First-principles data

ordered Ta0.25Nb0.75As0.5P0.5 [Cm, no. 8], (010) facet, 8.4 Å film; HSE06; work function Φ 4.64 eV